Simulation summary

Compound & Case & Method & Remark & Result \\
\hline
reaction Nb(CH3)3Cl2(g) + 3/2 Si2H6(g) → NbSi2(s) + SiCl2(g) + 3 H2(g) + 3 CH4(g) & - & CCSD(T) with measured sublimation enthalpies and rev-vdW-DF2's formation energy of the solid & - & reaction enthalpy ΔH at T = 298 K -4.17 eV \\
amorphous In-Zn oxide (In:Zn = 1:2) & O atom (bonded to 1 In and 3 Zn; 3.52 Å from the defect) at interstitial H (charge -1; as H on metal; nearest metals In at 1.9 Å, In at 1.9 Å, In at 3.1 Å, Zn at 3.1 Å and Zn at 3.2 Å) & DFT (r2SCAN) & not checked against measurements; a learned potential made the glass; usually not the lowest form at this charge; without the cell's charged background, about 0.2 eV higher per unit of positive charge; with the core hole its sign may differ & initial-state O 1s core-level shift (CLS) from the mean O binding energy in the defect-free film 0.10 eV; initial-state O 1s core-level binding energy shift relative to the same atom in the defect-free structure 0.05 eV \\